Simulation summary

Within DFT (PBEsol), a step kink (step edge ∥ [1-11]) on the (110) surface of ruthenium aluminide in Pm-3m (non-reconstructed vicinal (6 5 -2), kinks 8.6 Å apart, terraces 8.0 Å wide, Al-rich kink (ΔN_Al = +0.5 vs. crystal plus terraces)) is found to have a number of missing neighbors within 3.09 Å per kink, in excess of those of the straight step of 1.33.